Computed values

AgMgGaTe3 (Cm), temperature: 600, bands: hse06, doping: 19 by r²SCAN's bands fitted to HSE06's (with spin-orbit coupling) -> HSE06+SOC band gap of the bands used (negative for band overlap) 0.97 eV